Crystal & Space group & System & Functional & Remark & Result \\
\hline
heavily I-doped In2O3 (Ia-3) with 2.08% substitution on the O sublattice (9.5×10²⁰ cm⁻³) & - & neutral dopants in a periodic supercell, undoped r2SCAN lattice parameters, without SOC & TASK on r²SCAN geometries & not checked against measurements & electron–dopant scattering potential (rms matrix element × cell volume) for states 0.62 Å⁻¹ apart and 1.21 eV from the band edge 39 eV Å³ \\
gaseous ScCl2(NiPr2) & - & name: dichloro(diisopropylamido)scandium & ωB97X-D3(BJ) & - & ZPE 5.376 eV \\
amorphous In3GaZn2O8 with an amorphous Al2O3 overlayer & - & In atom (bonded to 5 O at 2.08 to 2.24 Å; 2.5 Å from the defect's centre; 7.0 Å into the amorphous In3GaZn2O8 from the other interface) at an O vacancy with added 2 H (charge +4; 6.8 Å into the amorphous In3GaZn2O8 from the interface) in a stack & r²SCAN ΔSCF on HSE06 geometries & atoms' shifts narrowly missed their lab check; one small model of the interface; includes a wider rearrangement of the stack; an unsure alignment; the passivant doesn't stay bonded at the defect; the defect has rebonded away from its first site & indium 3d binding energy minus its average over the interior of the amorphous In3GaZn2O8 lacking the defect 0.98 eV \\
orthorhombic YSi (yttrium silicide) & Cmcm & Vac_Y-N_i complex, in a hole beside the vacant site & r²SCAN & probably only metastable against splitting into two defects & relaxation volume V_rel calculated with a supercell of 192 lattice sites -1.3 Å^3; distance from the point-defect atom to the closest silicon atom 1.91 Å; distance from the N defect atom to the center of the vacant site 2.21 Å; Bader charge on the N point-defect atom -2.09 e \\